Compound & System & Method & Remark & Result \\
\hline
amorphous InGaZnO4 (cooled at 3 K/ps) & 24 Zn atoms, defect-free, quenched sample 5 & HSE06 on r²SCAN geometries & such values missed their lab check; a learned potential made the glass & average magnitude of the ⁶⁷Zn quadrupole coupling constant C_Q over all Zn atoms 22.5 MHz; magnitude of the ⁶⁷Zn quadrupole coupling constant C_Q averaged over the 15 atoms with 4 O nearest neighbors 23.7 MHz; magnitude of the ⁶⁷Zn quadrupole coupling constant C_Q averaged over the 9 atoms with 5 O nearest neighbors 20.6 MHz \\
a-InGaZnO (In:Ga:Zn = 4:1:1) & no defects introduced & LAK on r²SCAN geometries & such values missed their lab check; a learned potential made the glass & mean size of the quadrupole coupling C_Q of ⁶⁷Zn (highest of 4 quenched samples) 31.0 MHz; scatter (1σ) of the mean size of the quadrupole coupling C_Q of ⁶⁷Zn (over 4 quenched samples) 4.3 MHz; mean size of the quadrupole coupling C_Q of ⁷¹Ga (mean over 4 quenched samples) 15.9 MHz; mean size of the quadrupole coupling C_Q of ⁷¹Ga (lowest of 4 quenched samples) 13.6 MHz; mean size of the quadrupole coupling C_Q of ⁷¹Ga (highest of 4 quenched samples) 17.6 MHz; scatter (1σ) of the mean size of the quadrupole coupling C_Q of ⁷¹Ga (over 4 quenched samples) 1.6 MHz \\
a-InGaZnO (In:Ga:Zn = 1:1:2) & 36 Zn atoms, quenched structure 1, no defects & r²SCAN & such values missed their lab check; a learned potential made the glass & average magnitude of the ⁶⁷Zn quadrupole coupling constant C_Q over all Zn atoms 22.9 MHz; magnitude of the ⁶⁷Zn quadrupole coupling constant C_Q averaged over the 30 atoms with 4 O nearest neighbors 21.6 MHz; magnitude of the ⁶⁷Zn quadrupole coupling constant C_Q averaged over the 4 atoms with 5 O nearest neighbors 19.7 MHz \\